DFT results

CsSbTe4 in C2/c, monoclinic
functional: r²SCAN+rVV10
energy of formation: -0.4 eV/atom